Zn₂NiO₄ in P4₁22; r2SCAN+U; mass density 6.01 g/cc; ΔE vs. competing phases 35 meV per atom
2H-zinc monosulfide(213̄0); r²SCAN; surface energy 0.5 J/m2
Ta₅Ge₃ in I4/mcm; r²SCAN; root mean square Fermi velocity 5.15 10⁵ m/s; plasma frequency for light polarized along a 4.03 eV; Drude plasma frequency for E ∥ b 4.03 eV; plasma frequency along the c axis 3.75 eV
Ge2IrO6 in P42/mnm, temperature: 300; Boltzmann equation in r2SCAN; r2SCAN BTE mode-averaged phonon linewidth normalized by frequency at 300 K 0.79 %; r2SCAN BTE coherent share of κ_lat at 300 K 1.24 %